Computed values

SrSnN2 (space group I-42d) / GLLB-SC / harmonic mean of the directional hole effective masses: 1.054 m_0
Ta3Rh5 (space group No. 65), +1.6% (001) biaxial strain / WC / DOS near E_F (about ±0.2 eV): 0.792 states/eV per atom
Zr2MgAl (space group No. 47) / PBEsol / formation energy per atom: -0.2 eV atom⁻¹
WMoRhCu (space group No. 47) / HSE06 (remark: without LO-TO splitting) / maximum zone-center phonon frequency (no LO-TO splitting): 238 cm-1
YZrSb2 (space group No. 166) / r²SCAN / atomic volume: 27 Å3/atom
LiInGe2O6 (space group No. 146) / r2SCAN+rVV10 / atomic volume: 10 Å3/atom
Cu2Ge4SbAs5 (space group No. 8) / r²SCAN / formation energy per atom: 0.0 eV atom⁻¹
Ca3W2N6 (space group No. 139), -3.6% biaxial strain in (001), no Poisson relaxation / r²SCAN / DOS near E_F (about ±0.4 eV): 0.080 states/eV per atom / E(ε) − E(0): 50.34 meV/atom / mean biaxial stress (tension positive): -17.86 GPa
TaNbAs2 (space group No. 7) / MS-B86bl / atomic volume: 17 Å3/atom
half-Heusler TiCoSb (space group F-43m), -1% uniaxial strain along [110] / PET-OMAD-S (machine-learned potential) / atomic volume: 16 Å3/atom
NbRuPtAl (space group No. 119) / LDA / DOS near E_F (about ±0.2 eV): 0.388 states/eV per atom / mean carrier speed at the Fermi energy: 3.232 10⁵ m/s
MnZnSi (space group No. 129) / HSE06 (remark: not the ground state; doubtful: the cell isn't fully relaxed) / theoretical bandgap energy: 0.0 eV